Simulation summary

Task: estimate the ωB97M-V//ωB97X-D3(BJ) result for the gas-phase dissociation Ge(OH)(iPr-amd) → Ge(iPr-amd) + OH (iPr-amd: N,N'-diisopropylacetamidinato) (remark: not checked against measurements).
Answer: 0 K bond dissociation energy 4.15 eV

Task: estimate the B2GP-PLYP-D3(BJ)//ωB97X-D3(BJ) result for the gas-phase dissociation Zr(OMe)4(NHMe2) → Zr(OMe)4 + HNMe2 (remark: not checked against measurements).
Answer: 0 K bond dissociation energy 0.74 eV

Q: What does CCSD(T)//ωB97X-D3(BJ) give for the gas-phase dissociation BMe3(NMe3) → BMe2(NMe3) + CH3 (remark: not checked against measurements)?
A: The 0 K bond dissociation energy is 4.05 eV.

Task: estimate the PBE0-D3(BJ)//ωB97X-D3(BJ) result for gas-phase removal of the THF ligand from W(CO)₄(thf) to give bare W(CO)₄ (thf: tetrahydrofuran) (remark: not checked against measurements).
Answer: 0 K bond dissociation energy 1.53 eV

Task: estimate the CCSD(T)//ωB97X-D3(BJ) result for the gas-phase dissociation PtMe3(NH2) → PtMe2(NH2) + CH3 (remark: not checked against measurements).
Answer: 0 K bond dissociation energy 2.08 eV

Task: estimate the r2SCAN-D4//ωB97X-D3(BJ) result for the gas-phase dissociation IrCp(vtms)(CO) → Ir(vtms)(CO) + Cp (vtms: vinyltrimethylsilane) (remark: not checked against measurements).
Answer: 0 K bond dissociation energy 3.92 eV

Task: estimate the CCSD(T)//ωB97X-D3(BJ) result for the gas-phase dissociation SnMe3(NHMe) → SnMe3 + NHMe (remark: not checked against measurements).
Answer: 0 K bond dissociation energy 3.05 eV

Q: What does B2GP-PLYP-D3(BJ)//ωB97X-D3(BJ) give for the gas-phase dissociation PdF(hfac) → Pd(hfac) + F (hfac: hexafluoroacetylacetonato) (remark: not checked against measurements)?
A: The 0 K bond dissociation energy is 3.08 eV.

Task: estimate the B2GP-PLYP-D3(BJ)//ωB97X-D3(BJ) result for the gas-phase dissociation RuH(hfac)(CO)2 → Ru(hfac)(CO)2 + H (hfac: hexafluoroacetylacetonato) (remark: not checked against measurements).
Answer: 0 K bond dissociation energy 2.86 eV

Task: estimate the CCSD(T)//ωB97X-D3(BJ) result for the gas-phase dissociation Ru(allyl)Br(CO) → Ru(allyl)Br + CO (remark: not checked against measurements; some of this molecule's thresholds have a large triples correction).
Answer: 0 K bond dissociation energy 2.10 eV

Task: estimate the B2GP-PLYP-D3(BJ)//ωB97X-D3(BJ) result for CuF(hfac)(g) → CuF(g) + hfac(g) (hfac: hexafluoroacetylacetonato) (remark: not checked against measurements).
Answer: 0 K bond dissociation energy 2.91 eV

Task: estimate the PBE0-D3(BJ)//ωB97X-D3(BJ) result for the gas-phase dissociation ZrH(vinyl)3 → Zr(vinyl)3 + H (remark: not checked against measurements).
Answer: 0 K bond dissociation energy 2.88 eV

Q: What does ωB97M-V//ωB97X-D3(BJ) give for the gas-phase dissociation MnCp(CO)(N2) → Mn(CO)(N2) + Cp (remark: not checked against measurements; a ground state's spin is unsure)?
A: The 0 K bond dissociation energy is 3.65 eV.

Q: What does PBE0-D3(BJ)//ωB97X-D3(BJ) give for the gas-phase dissociation SeMe(OSiMe3) → SeMe + OSiMe3 (remark: not checked against measurements)?
A: The 0 K bond dissociation energy is 2.69 eV.

Q: What does ωB97M-V//ωB97X-D3(BJ) give for the gas-phase dissociation SbCl2(NEt2) → SbCl2 + NEt2 (remark: not checked against measurements)?
A: The 0 K bond dissociation energy is 2.35 eV.

Q: What does B2GP-PLYP-D3(BJ)//ωB97X-D3(BJ) give for the gas-phase dissociation WCl5(OSiMe3) → WCl5 + OSiMe3 (remark: not checked against measurements)?
A: The 0 K bond dissociation energy is 3.91 eV.